Simulation summary

| Formula | Space group | Case | Theory | Remark | Result |
|---|---|---|---|---|---|
| zinc-blende SiGe | No. 216 | iron dopant on a silicon site, an ordered alloy, charge -2, spin 2, about Td symmetry, nucleus: Ge with 4 Si at 2.40 Å, 8.21 Å from the atom with the most spin, mean of 24 alike | r²SCAN on HSE06 geometries | - | local spin population from Voronoi analysis -0.002 electrons |
| 3C-gallium(III) phosphide | - | vacancy–hydrogen complex (Va_Ga–H_i), charge -1, spin 1/2, about Cs symmetry, nucleus: P with 3 Ga at 2.35 to 2.36 Å, with the most spin | r²SCAN on HSE06 geometries | - | local spin population from Voronoi analysis 0.537 electrons |
| diamond cubic elemental silicon | - | calcium at an interstitial site, charge 0, spin 1, about C3v symmetry, nucleus: Si with 4 Si at 2.31 to 2.49 Å and 1 Ca at 2.56 Å, 2.56 Å from the atom with the most spin, mean of 3 alike | PBEsol on HSE06 geometries | probably depends on the cell's size | local spin population from Voronoi analysis 0.029 electrons |
| B1 magnesia | - | lithium–titanium complex (Li_Mg–Ti_Mg), charge 0, spin 1/2, about Cs symmetry, nucleus: Ti with 6 O at 1.97 to 2.13 Å, part of the defect and with the most spin | PBEsol on HSE06 geometries | - | local spin population from Voronoi analysis 0.853 electrons |
| 4H-carborundum | - | chlorine–scandium complex (Cl_C–Sc_Si), 4H polytype, charge -1, spin 1/2, on the hexagonal site of C and the quasi-cubic site of Si, about C1 symmetry, nucleus: Si with 3 C at 1.83 to 1.84 Å, 1 Cl at 2.38 Å and 3 Si at 2.63 to 2.64 Å, with the most spin | PBEsol on HSE06 geometries | - | local spin population from Voronoi analysis 0.246 electrons |
| diamond (carbon) | - | substitutional rhenium atom, charge +1, spin 1, about Td symmetry, nucleus: C with 3 C at 1.51 Å and 1 Re at 1.85 Å, 1.85 Å from the atom with the most spin, mean of 4 alike | r²SCAN on HSE06 geometries | - | local spin population from Voronoi analysis 0.029 electrons |
| α-aluminium oxide | No. 167 | iridium dopant on an aluminum site, charge -1, spin 1/2, about C1 symmetry, nucleus: Ir with 6 O at 2.04 to 2.27 Å, part of the defect and with the most spin | DD-PBE0 on HSE06 geometries | - | local spin population from Voronoi analysis 0.739 electrons |
| germanium-I | - | substitutional copper atom, at the measured lattice, charge -1, spin 1, about C3v symmetry, nucleus: Ge with 1 Cu at 2.31 Å and 3 Ge at 2.45 Å, 2.31 Å from the atom with the most spin | DD-PBE0 on HSE06 geometries | the ground state is unsure; probably depends on the cell's size; sensitive to the k-mesh | local spin population from Voronoi analysis 0.011 electrons |
| HfZrO4 (hafnium zirconate) | No. 7 | tantalum dopant on a hafnium site, polar orthorhombic phase, Hf and Zr in alternate (001) planes, charge -1, spin 1, about C1 symmetry, nucleus: Hf with 7 O at 2.05 to 2.27 Å, 3.53 Å from the atom with the most spin | HSE06 hybrid DFT | - | local spin population from Voronoi analysis 0.006 electrons; d-projected spin magnetization within the atom's PAW sphere 0.005 electrons |
| h-boron nitride | No. 194 | boron–nitrogen complex (B_N–N_B), at the measured lattice, charge +1, spin 1/2, about Cs symmetry, nucleus: N with 1 N at 1.34 Å and 2 B at 1.45 to 1.54 Å, with the most spin | r²SCAN on HSE06 geometries | - | local spin population from Voronoi analysis 0.319 electrons |
| zircon-type ZrSiO4 | - | hydrogen–hydrogen complex (H_i–H_i), charge -1, spin 1/2, about C1 symmetry, nucleus: Zr with 8 O at 2.15 to 2.30 Å and 2 H at 2.29 to 2.46 Å, 3.63 Å from the atom with the most spin | r²SCAN on HSE06 geometries | this charge is never the stable one | local spin population from Voronoi analysis 0.166 electrons |
| monoclinic ZrO2 | P21/c | Cl on O's site next to F on O's site, charge +1, spin 1/2, on the O site with 3 Zr at a mean 2.09 Å and the O site with 3 Zr at a mean 2.09 Å, about C1 symmetry, nucleus: Zr with 7 O at 2.05 to 2.26 Å, 3.23 Å from the atom with the most spin | PBEsol on HSE06 geometries | - | local spin population from Voronoi analysis 0.063 electrons |
| HfSiO4 (hafnium orthosilicate) | No. 141 | silicon–vacancy complex (Si_Hf–Va_Hf), charge 0, spin 1, about C1 symmetry, nucleus: Hf with 8 O at 1.99 to 2.37 Å, 2.37 Å from the atom with the most spin | PBEsol on HSE06 geometries | - | local spin population from Voronoi analysis -0.009 electrons |
| 2H-aluminium nitride | - | boron–hafnium complex (B_Al–Hf_Al), charge 0, spin 1/2, about C1 symmetry, nucleus: Al with 4 N at 1.88 to 1.95 Å, 2.87 Å from the atom with the most spin | r²SCAN on HSE06 geometries | - | local spin population from Voronoi analysis 0.097 electrons |
| zinc-blende GaAs | F-43m | Si on Ga's site next to a vacancy of As, charge +1, spin 1/2, about Cs symmetry, nucleus: Si with 3 As at 2.39 Å, part of the defect and with the most spin | HSE06 hybrid DFT | this charge is never the stable one | local spin population from Voronoi analysis 0.434 electrons; s-orbital spin population in the atom's PAW sphere 0.061 electrons; spin-up minus spin-down p occupation in the atom's PAW sphere 0.132 electrons; d-projected spin magnetization within the atom's PAW sphere -0.001 electrons |
| zinc-blende indium(III) phosphide | - | phosphorus–silicon complex (P_In–Si_In), charge +2, spin 1/2, about Cs symmetry, nucleus: In with 4 P at 2.55 to 2.62 Å, 6.15 Å from the atom with the most spin | DD-PBE0 on HSE06 geometries | - | local spin population from Voronoi analysis 0.018 electrons |